Crystal	Space group	System	Method	Remark	Result
calcium silicide CaSi	Cmcm, orthorhombic	0.2 at% Ca above stoichiometry	RPBE + transition-state theory with r2SCAN vibrations	the same calculation in r2SCAN missed its lab check on diffusion in compounds; a lower path may exist	diffusion activation energy Q in the c direction at 300 °C for net transport of entire formula units (not tracer diffusion) 1.29 eV; log10[D_f.u. (cm² s⁻¹)] for net mass transport, not tracer diffusion, at 100 °C, ∥ c -25.6; log10[D_f.u. (cm² s⁻¹)] for net mass transport, not tracer diffusion, at 300 °C, ∥ c -19.4; log10[D_f.u. (cm² s⁻¹)] for net mass transport, not tracer diffusion, at 400 °C, ∥ c -17.7
Hf(NEt2)4 adsorbed on bare Ru(0001)	-	coverage 0.63 per nm², intact	vdW-DF2	-	shortest Hf_ads–Ru_surf bond distance 3.07 Å
TiO₂ (anatase, 8 f.u.) with Ca on 1 of the Ti sites and 2 H in interstitial positions	-	most stable configuration found, fully relaxed cell, P1 symmetry, ideal anatase axes with a ≤ b	PBEsol on r2SCAN+rVV10 geometries	this method missed its lab check	ion-clamped dielectric constant in the a direction 5.96; optical dielectric constant along the b axis 5.75; high-frequency dielectric constant along c 5.43
silver subfluoride (Ag₂F)	-	r2SCAN-relaxed structure	HSE	-	resistivity–mean free path product for transport along a, constant-λ approximation 16.9 ×10⁻¹⁶ Ω m²; resistivity–mean free path product for transport along c, constant-λ approximation 123 ×10⁻¹⁶ Ω m²; ρλ product (constant mean free path, from the direction-averaged conductivity) 23.7 ×10⁻¹⁶ Ω m²
reaction NiCp(NO)* → Ni(cyclo[CCHCHCHCH])(NO)* + H* on Ni/Si-terminated NiSi(111)	-	-	harmonic transition-state theory on optB88-vdW//rev-vdW-DF2	the same calculation in rev-vdW-DF2 missed its lab check on barriers	log₁₀ of the forward rate constant k_f (s⁻¹) at 200 °C -4.0; log₁₀ of the forward rate constant k_f (s⁻¹) at 300 °C -1.1; log₁₀ of the forward rate constant k_f (s⁻¹) at 400 °C 1.0; lg(k_rev/s⁻¹) at 300 °C, site-normalised, unit coverages -2.3; log10 of the reaction probability per incident gas molecule at 300 °C 0.0
bare amorphous InGaZnO4	-	reaction Hf(NMe2)3* → Hf(NMe2)2* + NMe2* (further dissociation; following Hf(NMe2)4 → Hf(NMe2)3* + NMe2*; the grafted Hf is bonded to two O of the surface), 1.16 nm² surface cell	rev-vdW-DF2//r2SCAN+rVV10	not checked against measurements; one patch of a glass that a learned potential made; other bonds change too	activation energy from an intermediate 1.01 eV; reverse barrier height with respect to an intermediate 1.17 eV
clean (110) surface of molybdenum	-	WF6 adsorbed, 1.12 nm² supercell	transition-state theory on optB88-vdW//r2SCAN+rVV10	not checked against measurements; the adsorbed molecule has a nearly broken bond	Arrhenius activation energy of molecular desorption at 250 °C 2.26 eV; log10(k_des/s⁻¹) for molecular desorption at 150 °C -10.4; log10(k_des/s⁻¹) for molecular desorption at 250 °C -5.2; log10(k_des/s⁻¹) for molecular desorption at 350 °C -1.7; log10(k_des/s⁻¹) for molecular desorption at 450 °C 0.8
lanthanum bismuth nitride La₂BiN	P4/nmm, tetragonal	r2SCAN-relaxed structure	r2SCAN + spin-orbit coupling	without dispersion, so weakly bound layers or chains may lie too far apart; its Fermi surface is small, so slight doping could change this greatly; it has a gap, or nearly one, in some functional, so may be no metal	resistivity–mean free path product for transport along a, constant-λ approximation 203 ×10⁻¹⁶ Ω m²; resistivity–mean free path product for transport along c, constant-λ approximation 357 ×10⁻¹⁶ Ω m²; ρλ product (constant mean free path, from the direction-averaged conductivity) 237 ×10⁻¹⁶ Ω m²
tantalum carbide TaC	Fm3̄m, cubic	diffusion of interstitial B, B₂H₆/H₂ atmosphere at 1 bar per gas, treated as a dilute solid solution with no compound precipitation	r2SCAN + harmonic transition-state theory	not checked against measurements	log₁₀[Φ/(atoms m⁻¹ s⁻¹)] at 100 °C -42.7; log₁₀[Φ/(atoms m⁻¹ s⁻¹)] at 400 °C -11.4; log₁₀[Φ/(atoms m⁻¹ s⁻¹)] at 800 °C 3.3
reactant complex of the gas-phase protolysis Pt(CH3)2(cod) + HCl → Pt(CH3)(cod)Cl + CH4	-	singlet; cod: 1,5-cyclooctadiene	PW6B95-D3(BJ)//ωB97X-D3(BJ)	not checked against measurements	ΔH_298 with respect to the isolated reactants -26.6 kJ/mol
MoF₆ on the Ge(100)-(2×1):Cl surface, one Cl on every dimer atom	-	associative (non-dissociative) adsorption at 0.78 nm⁻²	r2SCAN+rVV10	not checked against measurements; the gap nearly closes, so it's sensitive to the cell and method	binding energy to the surface (negative if bound) -0.31 eV
TiAl3	I4/mmm	O migration by the interstitial mechanism, in the slowest direction, nearly isotropic	RPBE + harmonic transition-state theory on rescaled r2SCAN geometries and vibrations	not checked against measurements	log₁₀ D (D in m²/s) at 100 °C -10.9; log₁₀ D (D in m²/s) at 400 °C -8.8; log₁₀ D (D in m²/s) at 800 °C -8.1; activation energy for diffusion from the Arrhenius slope at 400 °C 0.27 eV; common logarithm of the diffusion frequency factor D₀ in m²/s at 400 °C -6.8
the gas-phase dissociative ionization e⁻ + Sn(GeH3)Cl3 → SnCl3⁺ + GeH3 + 2 e⁻	-	-	PBE0-D3(BJ)//ωB97X-D3(BJ)	not checked against measurements	0 K thermochemical limit for the reaction 11.30 eV
gaseous ZrCl3(C2H4)	-	name: trichloro(ethylene)zirconium	ωB97M-V//ωB97X-D3(BJ)	not checked against measurements	IE_ad 7.18 eV
gaseous IrBr2⁺	-	quintet, cation of: iridium dibromide	B2GP-PLYP-D3(BJ)//ωB97X-D3(BJ)	a ground state's spin is unsure	electronic energy of the triplet state with respect to the quintet state 0.06 eV
the reaction CNH* → CN* + H* on Al/Sc-terminated Al3Sc(111)	-	-	harmonic transition-state theory on optB88-vdW//rev-vdW-DF2	the same calculation in rev-vdW-DF2 missed its lab check on barriers	log₁₀ of the forward rate constant k_f (s⁻¹) at 200 °C 4.6; log₁₀ of the forward rate constant k_f (s⁻¹) at 300 °C 6.3; log₁₀ of the forward rate constant k_f (s⁻¹) at 400 °C 7.5
(323)-twinned interface between two C11b WSi₂ crystals	-	-	r²SCAN	-	site-to-nucleus distance of the largest interstitial site 2.08 Å
acid hydrolysis of the Si–N bond in the silicon nitride cluster model Si(NH₂)₂F-NHSiH₃ by H₃O⁺ in aqueous solution	-	plus 6 explicit H2O, etchant conc. 1 M, proceeding associatively	ωB97M-V/SMD//B3LYP-D4	this method missed its lab check	ΔG_RC relative to isolated reactants (T = 25 °C) -1.6 kJ/mol; G(TS1) − G(separated reactants) for Si–O formation at 25 °C 9.1 kJ/mol; ΔG for forming the first intermediate, an adduct, from the separate reactants at 25 °C -16.0 kJ/mol; second-intermediate free energy referenced to the free reactants (adduct, 25 °C) -20.8 kJ/mol; relative free energy of TS3 (2 H transfers, 25 °C, isolated reactants = 0) -20.2 kJ/mol; Gibbs free energy of the third intermediate (adduct) relative to the separated reactants at 25 °C -62.8 kJ/mol
TaCl₃(O₂CH)⁺ + Cl + 2e⁻ channel in electron ionization of gaseous TaCl₄(O₂CH)	-	-	r2SCAN-D4//ωB97X-D3(BJ)	not checked against measurements	0 K thermochemical limit for the reaction 10.90 eV
electron-attachment-induced fragmentation of vapor-phase AsF₂ into AsF⁻ and neutral F	-	-	B2GP-PLYP-D3(BJ)//ωB97X-D3(BJ)	not checked against measurements	0 K thermochemical limit for the reaction 3.59 eV
amorphous Si₃N₄ film surface with NH₂ and NH site densities of 4.3 and 4.3 nm⁻², respectively	-	reaction [C2H3O2]* + MoO2Br2 → Br* + [C2H3O2]MoO2Br at a full inhibitor layer of acetic acid (bound by AcOH + NH2* → C2H3O2* + NH3; 4.3 per nm²), 10 Pa gas pressure, 1.16 nm² cell	transition-state theory on rev-vdW-DF2//r2SCAN+rVV10	not checked against measurements; from a constrained structure, not a true saddle; its edge-sharing tetrahedra may be unusually reactive; one patch of a glass that a learned potential made; the separated products may be too high; the slab has a lower form; with estimated vibrations	lg(r_net / s⁻¹) per site, competing pathways excluded, T = 250 °C -15.6; lg(r_net / s⁻¹) per site, competing pathways excluded, T = 400 °C -12.3; lg(r_net / s⁻¹) per site, competing pathways excluded, T = 550 °C -10.1
otherwise H-covered Si(001)-2×1	-	reaction GaCl3(g) → GaCl2* + Cl* (dissociative adsorption; GaCl2 goes to the Ge atom and Cl to the Si atom) at the two atoms of one dimer (bare Si and bare Ge), 2.36 nm² cell	ωB97M-V//r2SCAN+rVV10	not checked against measurements	reaction energy from separated reactants to product -2.77 eV
Al at the Σ9 (114)[1-10] symmetric tilt grain boundary in fcc Rh	-	one solute atom per 1.23 nm²	RPBE	only its sign in r2SCAN was checked against measurements; the fracture surfaces are metastable	Rice-Wang strengthening energy per solute atom (positive = strengthening, negative = embrittling), solute in its most stable site on either fracture surface -0.25 eV
substitutional Br on one Si site 4.4 Å below the Si-terminated C54-TiSi₂(111) surface	-	unit cell with a < b < c	rev-vdW-DF2	the clean surface is partly reconstructed	height of Br relative to the top atomic plane of the clean surface -4.35 Å; off-centre displacement of the bromine atom 0.06 Å; distance between Br and the closest Ti atom 2.56 Å; distance between Br and the closest Si atom 2.73 Å; Bader charge on Br -0.72 e; maximum host-atom displacement Δr_max 0.35 Å